DFT results

At the harmonic transition-state theory on RPBE//rev-vdW-DF2 level, the loss of one H atom from adsorbed HCO to the Ru(10-11) surface, leaving CO* and H* shows a 200 °C forward rate constant, log10(k/s⁻¹) of 9.1, a 300 °C forward rate constant, log10(k/s⁻¹) of 9.9, a 400 °C forward rate constant, log10(k/s⁻¹) of 10.5 and a log10(k_rev/s⁻¹) at 300 °C, per site at unit coverages of 0.9.